DFT results

Sc3SbS (#15), (010) surface; r2SCAN; surface energy: 0.89 J/m^2